Ca2Ag3AuSi2S8 (P2) was studied in DFT-r2SCAN (remark: doubtful: the cell and its end members may not have kept one structure), where its mixing energy relative to CaAu₂SiS₄ and CaAg₂SiS₄ in the I222 structure equals 5.152 meV/atom.